## Sr2TiTaO6 in No. 123, Na at the Sr position (Na_Sr), 1 in 8
DFT (PBE) results
substitution energy E_sub: 1.4 eV

## WMo2S6 in Cm
r2SCAN+D3(BJ) results
average volume per atom: 18 Å3/atom

## 1T-HfS2 in P-3m1, sheet, 3 layers
DFT-LDA results
E_vac − E_VBM: 6.6 eV

## SiO2 (silica), (001) thin film, about 9 Å thick, with S for the outermost O
DFT (PBEsol) results
E_vac − E_VBM: 7.1 eV

## Na8HfO6 in R-3
DFT (PBEsol) results
remark: doubtful
harmonic average of the effective mass of holes over crystal directions: 6.438 m0

## Si2CGe in Pmc21
PET-MAD-S 1.6 (machine-learned potential) results
average volume per atom: 15 Å3/atom

## Ir2PtNiSi4 in No. 6, Au at the Ir position (Au_Ir) (next to 2 Ir, 2 Ni and 6 Si), 1 in 8
DFT (PBEsol) results
density of states within about 0.4 eV of the Fermi energy: 0.241 states/eV per atom

## (111) fcc palladium surface, 13.4 Å film
DFT (PBE) results
γ_surf: 1.4 J/m2
experiment: Pd (fcc, Fm-3m): mean surface energy = 2.1 J/m²